Simulation summary

According to r2SCAN with HSE06 band edges, a Mo-site vacancy in double perovskite Ba2MgMoO6 has a number of unpaired electrons in the +2 charge state of 2.
At the r2SCAN with HSE06 band edges level, a Ca-site vacancy in orthorhombic calcium titanium oxide CaTi2O5 [Pbam, No. 55] (remark: further charges may be stable) shows a number of unpaired electrons in the 0 charge state of 0.00.
According to r2SCAN+rVV10 with HSE06 band edges, a Se self-interstitial in rhombohedral Cd4SeS3 [R3m, No. 160] has a number of unpaired electrons in the +2 charge state of 0.00, a number of unpaired electrons in the +1 charge state of 1 and a number of unpaired electrons in the 0 charge state of 0.00.
According to r2SCAN with HSE06 band edges, a W-site vacancy in orthorhombic Zr2WO4(PO4)2 has a number of unpaired electrons in the -6 charge state of 0.00.
At the r2SCAN with HSE06 band edges level, Cl on O's site in CaGa2O4 [Pna21] (site 4a at 0.09 0.13 0.52) shows a number of unpaired electrons in the +1 charge state of 0.00, a number of unpaired electrons in the 0 charge state of 1 and a number of unpaired electrons in the -1 charge state of 0.00.
At the r2SCAN with HSE06 band edges level, interstitial Sn in Ba2Sn [Pnma] (remark: further charges may be stable) shows a number of unpaired electrons in the 0 charge state of 2.
According to r2SCAN with HSE06 band edges, N on O's site in Ca2TiO4 [Pnma] (site 4c at 0.05 0.25 0.72) has a number of unpaired electrons in the +2 charge state of 1.
At the r2SCAN with HSE06 band edges level, Cr on V's site in tetragonal scheelite BiVO4 [I41/a] shows a number of unpaired electrons in the 0 charge state of 1.
According to r2SCAN+rVV10 with HSE06 band edges, Nb on Sn's site in 2H-SnS2 [P-3m1] (remark: further charges may be stable) has a number of unpaired electrons in the -1 charge state of 2.
According to r2SCAN with HSE06 band edges, a Nb self-interstitial in ζ-Nb2O5 (remark: further charges may be stable) has a number of unpaired electrons in the +4 charge state of 1.
According to r2SCAN with HSE06 band edges, Re on Zn's site in wurtzite ZnO [P63mc] has a number of unpaired electrons in the +4 charge state of 1.
At the r2SCAN with HSE06 band edges level, a Mg self-interstitial in orthorhombic magnesium mercury oxide Mg3HgO4 [Cmmm, No. 65] shows a number of unpaired electrons in the +2 charge state of 0.00, a number of unpaired electrons in the +1 charge state of 1 and a number of unpaired electrons in the 0 charge state of 0.00.
At the r2SCAN+rVV10 with HSE06 band edges level, a Se self-interstitial in tetragonal magnesium zinc selenide MgZnSe2 [I-42d, No. 122] (remark: further charges may be stable) shows a number of unpaired electrons in the -2 charge state of 0.00.
According to r2SCAN with HSE06 band edges, a Zn-site vacancy in monoclinic strontium zinc tungsten oxide Sr2ZnWO6 [P2_1/c, No. 14] (remark: The perfect crystal gains by a distortion that a defect or a carrier set off in another calculation, so it is probably unstable at 0 K, and these numbers are for the undistorted form) has a number of unpaired electrons in the +4 charge state of 0.00, a number of unpaired electrons in the +2 charge state of 0.00, a number of unpaired electrons in the +1 charge state of 1, a number of unpaired electrons in the 0 charge state of 0.00 and a number of unpaired electrons in the -2 charge state of 0.00.
According to r2SCAN with HSE06 band edges, a Ti-site vacancy in cubic Zn2Ti3O8 has a number of unpaired electrons in the +2 charge state of 2.
According to r2SCAN with HSE06 band edges, Sn vacancy in BaZn3Sn4O12 [Im-3] has a number of unpaired electrons in the +4 charge state of 2, a number of unpaired electrons in the +2 charge state of 2, a number of unpaired electrons in the +1 charge state of 1, a number of unpaired electrons in the 0 charge state of 0.00 and a number of unpaired electrons in the -4 charge state of 0.00.
According to r2SCAN with HSE06 band edges, Co vacancy in MgCoBO4 [Pnma] has a number of unpaired electrons in the +1 charge state of 2 and a number of unpaired electrons in the -1 charge state of 2.
At the r2SCAN with HSE06 band edges level, substitutional Mg on the Cu site in sulvanite-type Cu3TaS4 shows a number of unpaired electrons in the -1 charge state of 2.
At the r2SCAN with HSE06 band edges level, a B self-interstitial in chalcopyrite CuBSe2 (remark: further charges may be stable) shows a number of unpaired electrons in the +1 charge state of 0.00.
According to r2SCAN with HSE06 band edges, Li on Sr's site in Sr2MgMoO6 [I4/m] has a number of unpaired electrons in the 0 charge state of 1.
At the r2SCAN with HSE06 band edges level, O vacancy in ZnTaO3F [P-1] (site 2i at 0.24 0.31 0.5) (remark: further charges may be stable) shows a number of unpaired electrons in the -2 charge state of 2.
According to r2SCAN with HSE06 band edges, interstitial Sr in SrZr(PO4)2 [P-1] (remark: further charges may be stable) has a number of unpaired electrons in the 0 charge state of 2.
According to r2SCAN with HSE06 band edges, Ta vacancy in wolframite InTaO4 [P2/c] has a number of unpaired electrons in the +3 charge state of 2.
At the r2SCAN with HSE06 band edges level, a Ca-site vacancy in orthorhombic CaGe2O5 shows a number of unpaired electrons in the +4 charge state of 2.
At the r2SCAN with HSE06 band edges level, substitutional Ti on the Ta site in rhombohedral lithium tantalum niobium oxide Li2TaNbO6 [R3, No. 146] shows a number of unpaired electrons in the +1 charge state of 0.00.
According to r2SCAN with HSE06 band edges, an O-site vacancy in monoclinic samarium cobalt scandium oxide Sm2CoScO6 [P2_1/c, No. 14] (on the 4e position, fractional coordinates 0.33, 0.03, 0.24) (remark: further charges may be stable) has a number of unpaired electrons in the +2 charge state of 2.
At the r2SCAN with HSE06 band edges level, an As self-interstitial in triclinic Ag2VO2(AsO4) [P-1, No. 2] (remark: further charges may be stable) shows a number of unpaired electrons in the +2 charge state of 1.
According to r2SCAN with HSE06 band edges, an O self-interstitial in β-Y2Si2O7 (remark: further charges may be stable) has a number of unpaired electrons in the +2 charge state of 2, a number of unpaired electrons in the 0 charge state of 0.00 and a number of unpaired electrons in the -2 charge state of 0.00.
At the r2SCAN with HSE06 band edges level, substitutional vanadium on the Te site in monoclinic BaTe4O9 [C2/c, No. 15] (8f site at (0.11, 0.17, 0.28)) shows a number of unpaired electrons in the -1 charge state of 0.00.
According to r2SCAN with HSE06 band edges, Nb on Zr's site in reidite (ZrSiO4) [I41/a] has a number of unpaired electrons in the -1 charge state of 2.
According to r2SCAN+rVV10 with HSE06 band edges, substitutional Si on the Al site in orthorhombic CH10AlFN2O6P2 [Cmcm, No. 63] has a number of unpaired electrons in the +1 charge state of 0.00, a number of unpaired electrons in the 0 charge state of 1 and a number of unpaired electrons in the -1 charge state of 0.00.
According to r2SCAN with HSE06 band edges, interstitial O in TiO2-II [Pbcn] has a number of unpaired electrons in the +2 charge state of 0.00, a number of unpaired electrons in the +1 charge state of 1, a number of unpaired electrons in the 0 charge state of 0.00 and a number of unpaired electrons in the -2 charge state of 0.00.